Ti-Pt-Pd compound Ti2Pt2Pd (space group No. 127), neutral missing Pd atom (V_Pd), 30 atoms per supercell | DFT-r2SCAN | mean outward displacement of first-shell atoms from the defect site: 0.032 Å | maximum host-atom displacement Δr_max: 0.075 Å
La2Rh2Au (space group Cmmm), neutral La vacancy, 25-atom cell | DFT-r2SCAN | mean outward displacement of first-shell atoms from the defect site: 0.039 Å | maximum host-atom displacement Δr_max: 0.289 Å
Ta2W2Se5Te3 (space group No. 1), neutral missing W atom (V_W) (next to 3 Se and 3 Te), 24 atoms per supercell | r2SCAN+rVV10 | mean outward displacement of first-shell atoms from the defect site: 0.043 Å | maximum host-atom displacement Δr_max: 0.324 Å
Zr-Ir-Pt compound Zr4IrPt (space group No. 124), neutral missing Ir atom (V_Ir), 24 atoms per supercell | DFT-r2SCAN | mean outward displacement of first-shell atoms from the defect site: -0.014 Å | maximum host-atom displacement Δr_max: 0.097 Å
tin germanide (SnGe15) (space group No. 38), neutral missing Ge atom (V_Ge) (site 1 of 11), 32 atoms per supercell | DFT-r2SCAN | mean outward displacement of first-shell atoms from the defect site: -0.277 Å | maximum host-atom displacement Δr_max: 0.430 Å
magnesium zirconium nitride (MgZr6N) (space group No. 2), neutral missing Zr atom (V_Zr) (14-fold site), 24 atoms per supercell | DFT-r2SCAN | mean outward displacement of first-shell atoms from the defect site: 0.063 Å | maximum host-atom displacement Δr_max: 0.751 Å
sodium lead manganese chloride (Na2PbMnCl6) (space group No. 146), neutral missing Na atom (V_Na) (site 1 of 2), 30 atoms per supercell | DFT-HSE06 | mean outward displacement of first-shell atoms from the defect site: 0.063 Å | maximum host-atom displacement Δr_max: 0.374 Å
gallium aluminum phosphide (Ga3AlP4) (space group No. 2), neutral missing P atom (V_P) (site 1 of 4), 32 atoms per supercell | DFT-r2SCAN | mean outward displacement of first-shell atoms from the defect site: -0.126 Å | maximum host-atom displacement Δr_max: 0.500 Å
Si5C3 (space group No. 121), neutral missing C atom (V_C) (site 1 of 2), 40 atoms per supercell | DFT-r2SCAN | mean outward displacement of first-shell atoms from the defect site: 0.046 Å | maximum host-atom displacement Δr_max: 0.148 Å
lead cadmium tin sulfide (Pb6CdSnS8) (space group No. 10), neutral missing S atom (V_S) (next to 2 Cd and 4 Pb), 32 atoms per supercell | DFT-r2SCAN | mean outward displacement of first-shell atoms from the defect site: -0.028 Å | maximum host-atom displacement Δr_max: 0.421 Å
Sr-Au-Zn compound Sr2Au6Zn3 (space group No. 167), neutral missing Zn atom (V_Zn), 44 atoms per supercell | DFT-r2SCAN | mean outward displacement of first-shell atoms from the defect site: -0.048 Å | maximum host-atom displacement Δr_max: 0.087 Å
Pd-Au-Zn compound Pd2AuZn (space group No. 123), neutral antisite Pd on the Zn sublattice (Pd_Zn), 32 atoms per supercell | DFT-r2SCAN | mean outward displacement of first-shell atoms from the defect site: 0.084 Å | maximum host-atom displacement Δr_max: 0.085 Å
sodium lithium antimonide (NaLi2Sb) (space group No. 225), neutral antisite Na on the Li sublattice (Na_Li), 32 atoms per supercell | DFT-r2SCAN | mean outward displacement of first-shell atoms from the defect site: 0.062 Å | maximum host-atom displacement Δr_max: 0.069 Å
scandium palladium sulfide (ScPd5S) (space group No. 123), neutral missing Sc atom (V_Sc), 28 atoms per supercell | DFT-r2SCAN | mean outward displacement of first-shell atoms from the defect site: -0.022 Å | maximum host-atom displacement Δr_max: 0.030 Å
La6PtSe3S2 (space group No. 2), neutral missing La atom (V_La) (next to 2 Pt, 1 S and 3 Se), 36 atoms per supercell | DFT-r2SCAN | mean outward displacement of first-shell atoms from the defect site: 0.049 Å | maximum host-atom displacement Δr_max: 0.112 Å
In2Al6P5As3 (space group P3m1), neutral In vacancy (next to 4 P), 64-atom cell | DFT-r2SCAN | mean outward displacement of first-shell atoms from the defect site: -0.172 Å | maximum host-atom displacement Δr_max: 0.264 Å
Mg4Pt5Al (space group P4/mmm), neutral Mg-on-Pt antisite (site 1 of 3), 40-atom cell | DFT-r2SCAN | mean outward displacement of first-shell atoms from the defect site: 0.080 Å | maximum host-atom displacement Δr_max: 0.127 Å
LaYSbO2 (space group No. 107), neutral antisite La on the Y sublattice (La_Y), 25 atoms per supercell | DFT-r2SCAN | mean outward displacement of first-shell atoms from the defect site: 0.036 Å | maximum host-atom displacement Δr_max: 0.127 Å
MgGeNb2O8 (space group Cm), neutral O vacancy (site 4 of 8), 36-atom cell | DFT-HSE06 | mean outward displacement of first-shell atoms from the defect site: 0.032 Å | maximum host-atom displacement Δr_max: 0.112 Å
Nb4GeSe8 (space group No. 2), neutral missing Se atom (V_Se) (site 1 of 4), 26 atoms per supercell | r2SCAN+rVV10 | mean outward displacement of first-shell atoms from the defect site: 0.237 Å | maximum host-atom displacement Δr_max: 0.389 Å
Nb-Pd-Al compound NbPd2Al (space group No. 123), neutral antisite Nb on the Pd sublattice (Nb_Pd), 32 atoms per supercell | DFT-r2SCAN | mean outward displacement of first-shell atoms from the defect site: 0.027 Å | maximum host-atom displacement Δr_max: 0.055 Å
Sr2AgZn4Ga3 (space group P-4m2), neutral Ag-on-Zn antisite (site 3 of 3), 30-atom cell | DFT-r2SCAN | mean outward displacement of first-shell atoms from the defect site: 0.117 Å | maximum host-atom displacement Δr_max: 0.215 Å
hafnium silicide (Hf3Si2) (space group No. 127), neutral missing Hf atom (V_Hf) (6-fold site), 30 atoms per supercell | DFT-r2SCAN | mean outward displacement of first-shell atoms from the defect site: -0.027 Å | maximum host-atom displacement Δr_max: 0.054 Å
Pt-Cu-Al compound Pt2CuAl (space group No. 123), neutral antisite Al on the Pt sublattice (Al_Pt), 32 atoms per supercell | DFT-r2SCAN | mean outward displacement of first-shell atoms from the defect site: -0.005 Å | maximum host-atom displacement Δr_max: 0.141 Å
AgHgPS4 (space group No. 7), neutral antisite P on the Hg sublattice (P_Hg), 28 atoms per supercell | DFT-PBEsol | mean outward displacement of first-shell atoms from the defect site: -0.024 Å | maximum host-atom displacement Δr_max: 0.376 Å
MoTlOI4 (space group No. 1), neutral missing I atom (V_I) (site 2 of 2), 28 atoms per supercell | r2SCAN+rVV10 (remark: not the ground state) | mean outward displacement of first-shell atoms from the defect site: 0.319 Å | maximum host-atom displacement Δr_max: 0.372 Å
W-Pt compound WPt5 (space group No. 155), neutral antisite Pt on the W sublattice (Pt_W), 24 atoms per supercell | DFT-r2SCAN | mean outward displacement of first-shell atoms from the defect site: 0.039 Å | maximum host-atom displacement Δr_max: 0.075 Å
strontium osmium oxide (Sr3OsO6) (space group No. 2), neutral missing Sr atom (V_Sr) (5-fold site), 30 atoms per supercell | DFT-r2SCAN | mean outward displacement of first-shell atoms from the defect site: 0.096 Å | maximum host-atom displacement Δr_max: 1.365 Å
V-Al compound V2Al (space group No. 139), neutral antisite vanadium on the Al sublattice, 27 atoms per supercell | DFT-r2SCAN | mean outward displacement of first-shell atoms from the defect site: -0.038 Å | maximum host-atom displacement Δr_max: 0.118 Å
KLaSiS4 (space group No. 4), neutral antisite K on the La sublattice (K_La), 28 atoms per supercell | DFT-r2SCAN | mean outward displacement of first-shell atoms from the defect site: 0.201 Å | maximum host-atom displacement Δr_max: 0.418 Å
Mg-La-Rh compound MgLaRh4 (space group No. 216), neutral missing Rh atom (V_Rh), 24 atoms per supercell | DFT-r2SCAN | mean outward displacement of first-shell atoms from the defect site: 0.037 Å | maximum host-atom displacement Δr_max: 0.168 Å
Zr-Ga-Bi compound Zr10Ga3Bi3 (space group No. 189), neutral missing Bi atom (V_Bi), 32 atoms per supercell | DFT-r2SCAN | mean outward displacement of first-shell atoms from the defect site: -0.084 Å | maximum host-atom displacement Δr_max: 0.222 Å